First-principles data

optB86b-vdW on r2SCAN geometries predicts that Rh diffusing by the vacancy mechanism in IrAl [Pm-3m] (on the Al sublattice, in a pair with one Al vacancy) (remark: the same calculation in r2SCAN missed its lab check; may not be converged with the cell's size; an upper bound) has an activation energy of diffusion at a fixed vacancy concentration of 2.26 eV.